Computed values

r²SCAN gives Pt3AgGa2 (P4/mmm) a platinum 5d density of states at the Fermi energy per eV per platinum atom of 0.30, a silver 4d density of states at the Fermi energy per eV per silver atom of 0.057, a gallium 4s density of states at the Fermi energy per eV per gallium atom of 0.098 and a gallium 4p density of states at the Fermi energy per eV per gallium atom of 0.23.
r²SCAN predicts that Ca2IrAu3Ga4 (P-4m2) has a calcium 3d density of states at the Fermi energy per eV per calcium atom of 0.31, an iridium 5d density of states at the Fermi energy per eV per iridium atom of 0.34, a gold 5d density of states at the Fermi energy per eV per gold atom of 0.083, a gallium 4s density of states at the Fermi energy per eV per gallium atom of 0.040 and a gallium 4p density of states at the Fermi energy per eV per gallium atom of 0.39.